HSE06 ΔSCF on r2SCAN geometries gives the (Y(Hf)–V(O)) defect complex in monoclinic HfO₂ (space group P2₁/c, no. 14) (charge -1, on the O site with 3 Hf at 2.04 to 2.14 Å, atom: Hf with 6 O at 2.05 to 2.36 Å, 2.0 Å from the defect) (remark: such values missed their lab check, which had only other elements; the frozen core may make Hf's shifts 10 to 20% too large) a Hf 4f core-electron binding energy shift (ΔCEBE) relative to the pristine lattice of -0.81 eV.